interstitial F at the (101) twin grain boundary in C54-phase TiSi2 (one impurity atom per 0.80 nm², a being the shortest cell edge and c the longest) was studied in DFT-r2SCAN (remark: not checked against measurements; the host has moments that may be an artifact), where its Rice-Wang strengthening energy per solute atom (positive = strengthening, negative = embrittling), solute in its most stable site on either fracture surface equals -4.18 eV, its change in work of separation per area, solute in the most favourable surface site on either side of the fracture equals -0.83 J/m² and its surface segregation energy from an interstitial site in bulk TiSi2, solute at its most stable site on either fracture surface (negative if bound) equals -4.50 eV. F at the Σ7 symmetric tilt GB with (321) boundary plane and [-111] rotation axis in fcc Rh (1 solute atom per 0.81 nm²) was studied in DFT-r2SCAN (remark: only its sign was checked against measurements; the host has moments that may be an artifact), where its Rice-Wang strengthening energy per solute atom (positive = strengthening, negative = embrittling), solute in its most stable site on either fracture surface equals -2.89 eV and its change in work of separation per area, solute in the most favourable surface site on either side of the fracture equals -0.57 J/m².